Crystal  Space group  System  Method  Remark  Result
P42/nmc HfO₂ containing 1.56% uncompensated V_O per O site  -  epitaxially matched to polar-phase (001) at 0% in-plane biaxial strain, oriented to minimize its own energy, Hf₃₂O₆₃ cell  r2SCAN+rVV10  this method missed its lab check  energy referenced to the polar Pca21 film 82.5 meV per formula unit
ZnTe  F-43m  Sn on Zn's site, neutral, Sn relaxed off the site, like an interstitial beside a vacancy  HSE06 (partly with r2SCAN force constants) + T-matrix and Boltzmann transport  the same calculation in r2SCAN missed its lab check  defect density threshold for 10% suppression of κph at room temperature 5.3e+18 per cm³; defect density threshold for 50% suppression of κph at room temperature 7.4e+19 per cm³
gaseous HfH2Cl2  -  name: dichlorodihydridohafnium  G0W0@ωB97X-D3(BJ)//ωB97X-D3(BJ)  not checked against measurements  binding energy of occupied level 1, counted from the highest, with levels of like energy grouped 11.3 eV; binding energy of occupied level 2, counted from the highest, with levels of like energy grouped 12.0 eV; binding energy of occupied level 3, counted from the highest, with levels of like energy grouped 12.4 eV; binding energy of occupied level 4, counted from the highest, with levels of like energy grouped 12.7 eV; binding energy of occupied level 5, counted from the highest, with levels of like energy grouped 13.0 eV; binding energy of occupied level 6, counted from the highest, with levels of like energy grouped 13.5 eV
the aqueous cleavage of the Si-O bond of Si(OSiH3)F2-OSiH3 (a cluster model of SiO2) by water  -  1 further explicit water, in pure water, associative path  DLPNO-CCSD(T)/CBS//B3LYP-D4 plus ωB97M-V/SMD solvation  this method missed its lab check  Gibbs energy change ΔG for forming the prereaction complex from the separated reactants at 25 °C 24.3 kJ mol⁻¹; activation free energy from the separated reactants to the first transition state (Si–O bond formation) at 25 °C 43.7 kJ mol⁻¹; ΔG of the first intermediate (adduct) vs. separated reactants at 25 °C 41.9 kJ mol⁻¹; relative Gibbs energy of TS2 (2 H transfers, 25 °C, separated reactants = 0) 84.6 kJ mol⁻¹; G_rel of intermediate 2 (adduct, 25 °C, reference: reactants at infinite separation) 53.9 kJ mol⁻¹; ΔG(separated reactants → Si-O cleavage TS3) at 25 °C 54.3 kJ mol⁻¹
non-crystalline In–Ga–Zn oxide with [In]:[Ga]:[Zn] = 1:3:6  -  H atom (of a hydroxyl; nearest O at 1.005 and 2.85 Å; its O has Ga at 1.89 Å (which has 4 O), Zn at 2.14 Å (5 O), In at 2.27 Å (5 O); H at 1.286 Å) at two interstitial H from a split H2 (charge 0; as one H on metal and a hydroxyl; the metals nearest to either H are Zn at 1.7 Å, Zn at 1.8 Å, Ga at 2.3 Å, Zn at 2.5 Å and In at 2.7 Å)  HSE06 on r2SCAN geometries  such values missed their lab check, which had only other elements; a learned potential made the glass  electric quadrupole coupling constant C_Q of the ²H nucleus 0.197 MHz; asymmetry parameter of the nuclear quadrupole interaction 0.06
surface reaction Mo(NH₂)Br₃(ads) + H(ads) → Mo(NH₂)Br₂(ads) + HBr(ads) on Mo/N-terminated β-Mo₂N(001)  -  -  rev-vdW-DF2  this method puts whole depositions too far uphill  reaction energy for separately adsorbed reactants and products 2.23 eV
cleavage of SiH₃N(CH₃)₂* into SiH₂N(CH₃)₂* + H* on a tetragonal WSi₂(112) slab terminated by Si and pre-covered by 9.6 CO per nm²  -  periodic surface cell of 1.24 square nanometres  rev-vdW-DF2  this method missed its lab check on clean surfaces' barriers; the layer has a lower arrangement that the search missed; the barrier may be far too high, as the path may not begin at the reactant's lowest pose; the saddle has no imaginary mode on a rigid slab; the surface itself rearranges; counts from the reactant's rearranged layer; the search may have missed a lower arrangement of the layer; may include a further rebuilding of the surface; the layer is metastable  ETS(covered) − ETS(clean), both relative to the gas phase 1.07 eV
rhombohedral AlLaO₃  -  F diffusing interstitially, path: the lowest for long-range travel within one plane, charge +1  DFT (PBEsol)  rough, as the host's stress is far from linear; depends on the cell's size; a rival form or path lies close; not checked against measurements  volume of migration, defined as +∂Em/∂p 1.0 Å3; ∂Em/∂ε_biax in the (001) plane, tensile strain positive 46 meV/%; minimum strain derivative of the migration barrier over orientations, uniaxial stress along [100] (tensile strain positive) -115 meV/%; maximum strain derivative of the migration barrier over orientations, uniaxial stress along [100] (tensile strain positive) 72 meV/%
shorted ZrO₂ FeCAP (Pca21 phase, (001) orientation) with WSi₂(110) on both sides  -  8 cation planes thick, tetragonal WSi2 strained to fit the film, abrupt single-domain model, polarization counted from cubic fluorite  TASK on r2SCAN+rVV10 geometries  the same calculation in HSE06 missed its lab check; the electrode is strained by up to 7.2%  hole barrier height for polarization directed toward the interface 2.48 eV
Hf₀.₅Zr₀.₅O₂/SiO₂ bilayer on (001) silicon  -  Hf atom (bonded to 6 O at 2.02 to 2.23 Å; 5.7 Å from the defect's centre; 4.8 Å into the amorphous Hf0.5Zr0.5O2 from the SiO2/Hf0.5Zr0.5O2 interface nearest the channel's upper face) at interstitial H (charge +1; 1.4 Å into the amorphous Hf0.5Zr0.5O2 from the SiO2/Hf0.5Zr0.5O2 interface nearest the channel's lower face) in a stack  PBEsol ΔSCF on HSE06 geometries  atoms' shifts narrowly missed their lab check; one small model of the interface; without the defect, a final state kept from drawing electrons into an empty level; a final state kept from drawing electrons into an empty level; the frozen core made Hf's shifts 21% too large in test molecules  defect-induced shift in the Hf 4f binding energy of the same atom -0.06 eV; initial-state Hf 4f binding energy shift relative to the same atom in the defect-free structure -0.09 eV; final-state term of ΔEB(Hf 4f) relative to the same atom in the defect-free model 0.03 eV
clean monoclinic ZrO₂(1̄11) surface  -  S atom (bonded to H and C, and to Zr of the surface; donating an H bond to O) of intact adsorbed BuSH, 0.75 nm⁻² coverage  r2SCAN ΔSCF on r2SCAN+rVV10 geometries  its lab check passed, but had no case like this; at best metastable, as a reacted form is lower  S 2p3/2 binding energy (referenced to the vacuum level of the adsorbate-free surface, calibrated to one measured line) 168.31 eV
O vacancy with added H near the interface of amorphous Al₂O₃ on β-Ga₂O₃(2̄01)  -  depth in a-Al₂O₃ = 1.4 Å, relative to interface 1  TASK  one site in one model; shallow levels aren't counted; the passivant doesn't stay bonded at the defect; its depth differs with its charge  ground-state charge q at the p-type limit (EF = VBM) of β-Ga₂O₃ 3 e; most stable charge state q with Fermi level at the conduction-band minimum of β-Ga₂O₃ 1 e
polar orthorhombic (Pca21) ZrO₂ with Ba on 3.12% of the cation sites and Mo on 3.12% of the cation sites  -  no applied stress, one quasirandom Zr₃₀BaMoO₆₄ supercell, single-domain homogeneous reversal, Pbcm-mediated, O crossing from one side of the cation planes to the other  DFT (LDA)  the same calculation in r2SCAN+rVV10 missed its lab check; real films switch at far lower fields  forward-switching intrinsic Ec, from the steepest gradient of the energy–polarization path 13.9 MV/cm; intrinsic coercive field for backward switching, from the steepest slope of the energy path 16.1 MV/cm
a-SiO₂ (4.1 OH/nm²)  -  band of the Si-O stretch of O bonded to Hf and Si (mixed with the Si-O stretch of OH bonded to Si; antisymmetric Hf-O stretch of O bonded to Hf and Si; the lower in wavenumber of 2 such; one mode per cell) at the reacting site after the step O-H* + O-HfBr3* → (O)2HfBr2* + HBr (earlier: HfBr4 binds at O-H and loses Br as HBr), slab model with a cell area of 1.5 nm²  rev-vdW-DF2  such values missed their lab check in r2SCAN+rVV10; one small patch, and a learned potential made the glass; the product may have lower forms  ω_harm 955 cm^-1
3C-CSi  -  point defect Siᵢ, 3C polytype, charge +2, spin 1, about C3v symmetry, nucleus: Si with 4 C at 1.83 Å and 6 Si at 2.38 to 2.40 Å, part of the defect and with the most spin  PBEsol on HSE06 geometries  the ground state is unsure; the cell is far too small for this state; the isotropic part lacks core polarization  ²⁹Si Fermi contact term -1.86 MHz; silicon-29 dipolar hyperfine coupling constant (A∥ − A_iso)/2 0.91 MHz
Si2H6 adsorbed on Ni/Si-terminated NiSi(010) (axes b < a < c)  -  -  detailed balance with unit sticking on RPBE//rev-vdW-DF2  the same calculation in rev-vdW-DF2 missed its lab check on binding energies; an adsorbate has partly split  log10 of the rate constant for desorption in s⁻¹ at 200 °C 12.3; log10 of the rate constant for desorption in s⁻¹ at 300 °C 13.2; log10 of the rate constant for desorption in s⁻¹ at 400 °C 13.8
an O vacancy near the interface of orthorhombic HfO2(100) on amorphous SiO2  -  5.9 Å into the amorphous SiO2 from interface 2, at a site bonded to 2 Si  hybrid DFT (HSE06)  one site in one model; this method missed its lab check  ε(+2/0) − E_VBM (orthorhombic HfO₂) 1.53 eV; (+2/0) thermodynamic charge transition level referenced to the conduction-band minimum of orthorhombic HfO₂, positive downward 4.50 eV; ε(+2/0) − E_VBM, a-SiO₂ 2.04 eV; conduction band minimum of amorphous SiO₂ minus the (+2/0) charge transition level 5.43 eV
β-Si3N4(0001) with 6.0 NH2 and 6.0 NH per nm²  -  band of the antisymmetric N-H stretch of weakly hydrogen-bonded NH2 bonded to Hf and Si (one mode per cell) at the reacting site before the step N-H* + N-HfCl3* → (N)2HfCl2* + HCl (earlier: HfCl4 binds at N-H and loses Cl as HCl), 1.5 nm² cell  DFT (PBEsol)  -  bond length averaged over the stretching bonds 1.025 Å
MgZn7Se8  F-43m  interstitial P, an ordered alloy  r2SCAN with HSE06 band edges  a lower state may be missing; a further charge may be stable  q_min (lowest stable charge state) -1 e
V_O with added N near the a-HfO₂/a-In₃GaZn₂O₈ interface  -  depth in a-In₃GaZn₂O₈ = 0.5 Å, relative to interface 1  TASK  one site in one model; a metastable level in HSE06; the glass itself may hold the carrier; the passivant doesn't stay bonded at the defect; the defect moves or rebonds away from this site; includes a wider rearrangement of the stack; its depth differs with its charge; the same calculation in HSE06 missed its lab check  ε(+4/+3) − E_VBM, a-In₃GaZn₂O₈ 0.14 eV
non-crystalline In–Ga–Zn oxide with [In]:[Ga]:[Zn] = 10:1:1  -  O atom (bonded to 3 In and 1 Ga; to 2 In and 1 Ga without the defect; 2.43 Å from the defect) at interstitial H (charge -1; as H on metal; nearest metals Zn at 1.9 Å, Ga at 2.0 Å, In at 2.1 Å, In at 3.1 Å and In at 3.1 Å)  DFT (r2SCAN)  such values missed their lab check; a learned potential made the glass; usually not the lowest form at this charge  ¹⁷O C_Q 2.17 MHz; asymmetry parameter of the nuclear quadrupole interaction 0.83
inward F diffusion at Rh(110)  -  F areal density 1.6 nm⁻², initial state: most stable surface site, final state: most stable subsurface site no deeper than 2.15 Å  rev-vdW-DF2  not checked against measurements; the saddle leads to a state with a displaced host atom  overall energy barrier without zero-point correction 4.71 eV; ΔZPE‡ -0.01 eV; attempt frequency at 300 °C 1.9e+12 s⁻¹
clean Si(001)-(2×1) apart from the reaction site  -  reaction GeCl3* → GeCl2* + Cl* (decomposition of an adsorbed fragment; the group's Cl moves to a surface Si atom that is two bonds from its site, and its Ge atom bonds to a surface Si atom that is two bonds from its site) at the two atoms of one dimer (Si-GeCl3 and Si-Cl), 2.36 nm² simulation cell  r2SCAN+rVV10  not checked against measurements; the path was followed in a higher electronic state; the surface rearranged as it relaxed  reaction energy (negative = exothermic) -1.12 eV
V at the (10-12)[1-210] symmetric tilt grain boundary in hcp Ru  -  one solute atom per 0.69 nm²  DFT (PBEsol)  the same calculation in r2SCAN missed its lab check  segregation energy at the most stable site, relative to a substitutional site in bulk Ru (negative = favorable segregation) -0.41 eV
wurtzite ZnO with Sn on 2.08% of the cation sites and compensating vacancies on 2.08% of the cation sites  -  stress-free, one quasi-random Zn46SnO48 cell  DFT (PBEsol)  not checked against measurements; the gap is narrow, which makes responses unsure  piezoelectrically stiffened longitudinal sound velocity along the c axis 6.05 km/s
H_i in a-In-La-O (In:La = 5:1)  -  -  hybrid DFT (HSE06)  a learned potential made the glass; not checked against measurements; the RPA puts such levels lower in energy  standard deviation of ε(+1/-1) across sites (hydride only for q = -1) 0.29 eV
amorphous Nb2O5  -  reaction Nb-O + NH3 → Nb-NH2 + H-O of one molecule with one Nb-O bond, lowest found in a search over such bonds  rev-vdW-DF2 on r2SCAN+rVV10 geometries  the same calculation in r2SCAN+rVV10 missed its lab check on reaction energies; a learned potential made the glass; the search is unsure in glasses with a metal  reaction energy relative to the gas-phase molecule and the pristine glass (negative = exothermic) -1.01 eV
bare m-HfO₂(001) surface  -  ordered monolayer of the carboxylic acid C8H8O2 (R-COOH → RCOO* + H*, R = benzyl, H* on a surface anion), surface density 3.79 molecules per nm², 2 in each cell  r2SCAN+rVV10 on rev-vdW-DF2 geometries  not checked against measurements; the surface may rebuild to a lower form; includes a rearrangement of the surface  SAM formation energy per molecule vs the unfunctionalized surface and gas-phase precursor (negative if exothermic) -3.14 eV
non-crystalline In–Ga–Zn oxide with [In]:[Ga]:[Zn] = 3:2:1  -  O atom (bonded to 2 In and 1 Ga at 1.83 to 2.18 Å), non-defective cell, melt-quench realization 3  r2SCAN with semicore states  such values missed their lab check; a learned potential made the glass  ¹⁷O C_Q 4.45 MHz
wurtzite AlN  P6₃mc, #186  point defect Li(Al), charge -1, spin 1/2, about C3v symmetry, nucleus: N with 3 Al at 1.82 to 1.85 Å and 1 Li at 1.95 Å, 3.34 Å from the atom with the most spin, mean of 3 alike  DD-PBE0 on HSE06 geometries  the sign means little, as η is near 1  ¹⁴N quadrupole coupling constant e²qQ/h -0.59 MHz
HfF4(100)  -  ligand transfer F* + BCl3 → Cl* + BFCl2, which hands Cl to a top Hf atom (originally bonded to 6 F; already with 1 Cl in place of as many F), 1.52 nm² cell  ωB97M-V//r2SCAN+rVV10  r2SCAN+rVV10 missed its lab check on barriers; a more strongly bound state lies off this path; no saddle was found  maximum energy climb along the path through desorption, from any state to a later one 0.51 eV
Zn atom inserted into amorphous Nb₂O₅  -  q = +2, midgap Fermi level, mean over the most stable site in each supercell  DFT (r2SCAN)  not checked against measurements; a learned potential made the glass  E_sol (ref. bulk Zn) -2.63 eV; E_sol vs. isolated Zn atom -4.10 eV